Calculated properties

PBEsol ΔSCF on r²SCAN+rVV10 geometries gives a surface Ir atom (bonded to 9 Ir, and to C and Co of the adsorbate; 0.2 Å above the adsorbate-free surface's top heavy atom) beside reacted Co(CO)3(NO) (split into C2CoNO3 (on Ir) and CO (on Ir)) on clean (111) surface of iridium (coverage 0.98 per nm²) (remark: its lab check passed, but had no case like this; other products may be lower) an Ir 4f7/2 binding energy (referenced to the Fermi level, calibrated to one measured line) of 60.70 eV and a XPS chemical shift of Ir 4f7/2 from the substrate component of -0.11 eV.